{"formula": "MgBeH4", "sg": "Cmcm", "xc": "r²SCAN", "mass that the first step gives off as H2 [%]": 5.40}
{"formula": "Mg3Rh2H12", "sg": "Pn-3", "xc": "r²SCAN", "mass that the first step gives off as H2 [%]": 1.73}
{"formula": "Na4LiH5", "sg": "Immm", "xc": "r²SCAN", "mass that the first step gives off as H2 [%]": 3.88}